Simulation summary

CaSb2O4 [P4_2/mbc, tetragonal] by HSE06 -> calculated smallest direct gap 3.61 eV
barium yttrium telluride (BaY2Te4) [Pnma, orthorhombic] by HSE06 -> calculated smallest direct gap 1.41 eV
barium lutetium oxide (BaLu2O4) [Cmcm, orthorhombic] by HSE06 -> calculated smallest direct gap 4.43 eV, calculated energy gap including spin-orbit interaction 4.37 eV
SnSi2O6 [C2, monoclinic] by HSE06 -> calculated smallest direct gap 5.53 eV, calculated energy gap including spin-orbit interaction 5.32 eV